Computed values

Task: estimate the r2SCAN ΔSCF on r2SCAN+rVV10 geometries result for a surface In atom (bonded to 4 O, and to 2 F of the adsorbate; 1.7 Å below the adsorbate-free surface's top heavy atom) beside reacted MoF6 (split into F5MoO (with O from the slab, on In) and F (on In)) on hydroxylated bixbyite In2O3(111), with 3.4 bridging OH per nm² (coverage 0.56 per nm²) (remark: its lab check passed, but had no case like this; other products may be lower).
Answer: ΔBE(In 3d5/2) vs. the substrate peak 0.69 eV, ΔBE_initial(In 3d5/2) vs. substrate peak 0.50 eV and ΔBE_final(In 3d5/2) vs. substrate peak 0.19 eV

Q: What does HSE06 ΔSCF on r2SCAN+rVV10 geometries give for an In atom (in C2H6In; bonded to 2 C, and to Si of the surface) of the adsorbed product of the step Si-H* + InMe3 → Si-InMe2* + CH4 on H:Si0.5Ge0.5(100)-(2×1) with both atoms of every dimer singly H-terminated (coverage 0.82 per nm²) (remark: not checked against measurements; one random arrangement of the alloy; the product may have lower forms)?
A: The In 3d5/2 core-level shift vs. In bonded to 3 C in gas-phase TMIn is -1.32 eV.

Task: estimate the r2SCAN ΔSCF on r2SCAN+rVV10 geometries result for a surface In atom (bonded to 3 P, and to I of the adsorbate; 0.2 Å below the adsorbate-free surface's top heavy atom; one of 2 alike) beside reacted SiH2I2 (split into H2ISi (on In and P) and I (on In)) on bare InP(110) (coverage 0.68 per nm²) (remark: its lab check passed, but had no case like this; other products may be lower).
Answer: ΔBE(In 3d5/2) vs. the substrate peak 0.13 eV, ΔBE_initial(In 3d5/2) vs. substrate peak -0.09 eV and ΔBE_final(In 3d5/2) vs. substrate peak 0.22 eV

Q: What does r2SCAN ΔSCF on r2SCAN+rVV10 geometries give for an In atom (in C5H8InO3; bonded to 3 O, and to 3 O of the surface) of the adsorbed product of the step O-In(acac)2* + H2O → O-In(OH)(acac)* + Hacac (earlier: In(acac)3 binds at O-H and loses acac as Hacac) on amorphous InGaZnO4 with 6.9 OH per nm² (coverage 0.86 per nm²) (remark: its lab check passed, but had no case like this; one small patch, and a learned potential made the glass; the surface is metastable, as it has a lower form; the product may have lower forms)?
A: The ΔBE(In 3d5/2) vs. the substrate peak is 0.21 eV, the ΔBE_initial(In 3d5/2) vs. substrate peak is -0.14 eV and the ΔBE_final(In 3d5/2) vs. substrate peak is 0.35 eV.